Simulation summary

With r²SCAN, we obtain for CaBiO3 [R3] a frequency of the strongest Raman-active phonon of 547 cm^-1, a percent of the area under the Raman spectrum due to the strongest band of 68, a scattering efficiency of the strongest Raman line of 39000 ×10⁻⁹ per cm per sr, a Raman efficiency summed over all modes of 57000 ×10⁻⁹ per cm per sr and a mean optical dielectric constant of 6.03.
Calculations on quartz-type BPO4 [P3121] with r²SCAN yield an average B vibrational frequency ωav of 825 cm^-1, an average P vibrational frequency ωav of 671 cm^-1 and an average O vibrational frequency ωav of 587 cm^-1.